Compound & Space group & Case & Theory & Computed band gap [eV] \\
\hline
Sr2RhCdN & P4/mmm & uniaxially strained by +2% along [001] & HSE06 & 0.00 \\
Sc3InAl2N6 & Amm2 & - & HSE06 & 1.77 \\